At the SCAN level, a neutral C interstitial in TiN (space group P63/mmc) (36-atom cell, N-rich) (remark: doubtful: it includes the strain energy of another functional's geometry) shows a ΔEf of 5.78 eV.

According to WC, a neutral silicon vacancy in Ta₃NbSi₄C₈ (space group I4̄m2) (32-atom cell, from the pure elements) (remark: doubtful: it includes the strain energy of another functional's geometry) has a ΔEf of 2.36 eV.

According to DFT (PBEsol), a neutral Te vacancy (site 3 of 6) in a sheet of ScInSb2Te6 (20-atom cell, from the pure elements) (remark: doubtful) has a ΔEf of 1.66 eV.

At the MACE-MPA-0 (machine-learned potential) level, a neutral aluminum vacancy (12-fold site) in IrCuAl₂ (space group Cmme) (32-atom cell, from the pure elements) shows a ΔEf of 2.02 eV.

At the DFT (PBEsol) level, a neutral O vacancy (site 2 of 4) in HfZr2TiO8 (space group Cmm2) (24-atom cell, from the pure elements) shows a ΔEf of 6.68 eV.

According to MACE-MPA-0 (machine-learned potential), a neutral Cd vacancy (next to 3 S and 1 Se) in Cd2SSe (space group P3m1) (36-atom cell, from the pure elements) has a ΔEf of 2.24 eV.

According to r2SCAN+D3(BJ), a neutral germanium vacancy (site 1 of 2) in a sheet of GeAsSe (24-atom cell, from the pure elements) (remark: doubtful: it includes the strain energy of another functional's geometry) has a ΔEf of 2.65 eV.

According to DFT (PBEsol), a neutral germanium vacancy (site 6 of 6) in SnGe₆C (space group P3m1) (32-atom cell, from the pure elements) has a ΔEf of 1.88 eV.

According to r2SCAN meta-GGA, a neutral aluminum vacancy in C15 CaAl₂ (space group Fd3̄m) (24-atom cell, Al-rich) (remark: doubtful: it includes the strain energy of another functional's geometry) has a ΔEf of 1.48 eV.

According to r2SCAN+rVV10, a neutral C interstitial in Nb2CSn MAX phase (space group P63/mmc) (32-atom cell, from the pure elements) (remark: doubtful: it includes the strain energy of another functional's geometry) has a ΔEf of 3.27 eV.

At the WC level, a neutral antimony vacancy (site 1 of 2) in Al₆PAs₃Sb₂ (space group Pmm2) (24-atom cell, from the pure elements) (remark: doubtful: it includes the strain energy of another functional's geometry) shows a ΔEf of 2.82 eV.

At the PBE+D3(BJ) level, a neutral S vacancy (site 1 of 2) in Ga4TeSeS2 (space group P3m1) (32-atom cell, from the pure elements) shows a ΔEf of 3.38 eV.

At the r2SCAN meta-GGA level, a neutral tungsten vacancy (14-fold site) in NbW₂Mo₂ (space group I4mm) (25-atom cell, from the pure elements) (remark: doubtful: it includes the strain energy of another functional's geometry) shows a ΔEf of 3.60 eV.

According to PBE+D3(BJ), a neutral Bi vacancy in BaSrBiCl (space group P4/mmm) (32-atom cell, from the pure elements) (remark: doubtful: it includes the strain energy of another functional's geometry) has a ΔEf of 3.19 eV.

According to MACE-MPA-0 (machine-learned potential), a neutral interstitial hydrogen atom in Sc₂Ge₂Te₅ (space group P3̄m1) (36-atom cell, from the pure elements) (remark: doubtful: it includes the strain energy of another functional's geometry) has a ΔEf of 1.93 eV.

According to DFT (PBEsol), a neutral O vacancy (next to 1 Ti) in Ba2TiSnO6 (space group Amm2) (30-atom cell, from the pure elements) has a ΔEf of 5.49 eV.

According to DFT-LDA, a neutral phosphorus-on-tantalum antisite in TaNb₃P₄ (space group C2) (32-atom cell, from the pure elements) (remark: doubtful: it includes the strain energy of another functional's geometry) has a ΔEf of 4.17 eV.

At the PET-OMat-S (machine-learned potential) level, a neutral In-on-Ag antisite in chalcopyrite AgInSe2 (space group I-42d) (32-atom cell, from the pure elements) shows a ΔEf of 0.30 eV.

At the DFT (PBEsol) level, a neutral cadmium-on-tin antisite (site 2 of 2) in MgCdSn₂O₆ (space group R3) (40-atom cell, from the pure elements) shows a ΔEf of 5.25 eV.

According to DFT (PBE), a neutral silicon vacancy in α-cristobalite silica (space group P4₁2₁2) (24-atom cell, O-rich) has a ΔEf of 7.27 eV.

According to DFT (PBE), a neutral hafnium vacancy in Hf₂Zr₂MoC₅ (space group R3̄m) (30-atom cell, from the pure elements) (remark: doubtful: it includes the strain energy of another functional's geometry) has a ΔEf of 7.77 eV.

At the PET-OMat-S (machine-learned potential) level, a neutral antimony-on-manganese antisite in MnPtSb (space group F4̄3m) (24-atom cell, from the pure elements) shows a ΔEf of 0.67 eV.

At the PET-OMAD-S (machine-learned potential) level, a neutral Ga vacancy (site 3 of 4) in Ga4AlAs5 (space group Cm) (30-atom cell, from the pure elements) shows a ΔEf of 3.19 eV.

According to r2SCAN meta-GGA, a neutral In vacancy (site 2 of 2) in ScIn2AlO6 (space group R3) (40-atom cell, from the pure elements) (remark: doubtful: it includes the strain energy of another functional's geometry) has a ΔEf of 8.79 eV.

According to PET-OMat-S (machine-learned potential), a neutral niobium vacancy in A15 Nb₃Rh (32-atom cell, Rh-rich) has a ΔEf of 2.49 eV.

At the DFT-LDA level, neutral interstitial selenium in tungsten diselenide (space group P6₃/mmc) (under -1.2% of biaxial strain in the (0001) plane, 24-atom cell, W-rich) (remark: doubtful: it includes the strain energy of another functional's geometry) shows a ΔEf of 4.95 eV.

At the DFT (PBEsol) level, a neutral interstitial copper atom in aluminum arsenide (54-atom cell, As-rich) (remark: doubtful: it includes the strain energy of another functional's geometry) shows a ΔEf of 1.86 eV.

At the DFT-LDA level, a neutral interstitial hydrogen atom in Si₂CO₆ (space group C2) (36-atom cell, from the pure elements) shows a ΔEf of 2.08 eV.

According to DFT (PBE), neutral interstitial molybdenum in scheelite-type lead molybdate (24-atom cell, from the pure elements) (remark: doubtful: it includes the strain energy of another functional's geometry) has a ΔEf of 2.50 eV.

According to PBE+D3(BJ), a neutral interstitial hydrogen atom in alpha-tin monoxide (space group P4/nmm) (under -0.75% of biaxial strain in the (001) plane, 32-atom cell, O-rich) has a ΔEf of 1.23 eV.

According to DFT (PBE), a neutral silicon-on-germanium antisite (site 1 of 2) in SnGe₂Si₃N₈ (space group Pm) (42-atom cell, from the pure elements) has a ΔEf of -2.50 eV.

According to DFT (PBEsol), a neutral selenium vacancy in a sheet of molybdenum diselenide (36-atom cell, Se-rich) has a ΔEf of 2.76 eV.